First-principles data

Within MACE-MPA-0 (machine-learned potential), a neutral K interstitial in K2NiBr5 in I4mm (32-atom cell, from the pure elements) (remark: doubtful: it relaxed to a cell whose proportions differ from the given one's by over 8%) is found to have a formation energy of -2.80 eV.
V_{Ga} (q = 0) in Al₂AsGa₂P₃ in C2, #5 (32-atom host supercell, chemical potentials taken from the elemental phases) was studied in HSE (remark: doubtful: it includes the strain energy of another functional's geometry), where its formation energy equals 5.20 eV.
V_{Nb} (q = 0) in Fe₉Nb₂Zr in R3̄m, #166 (36-atom host supercell, chemical potentials taken from the elemental phases) was studied in MACE-MPA-0 (machine-learned potential), where its formation energy equals 3.15 eV.
A neutral Pd-on-Bi antisite (site 3 of 3) in Sr2Pd3AgBi4 in P-4m2 (30-atom cell, from the pure elements) was studied in HSE (remark: doubtful: it includes the strain energy of another functional's geometry), where its formation energy equals 1.42 eV.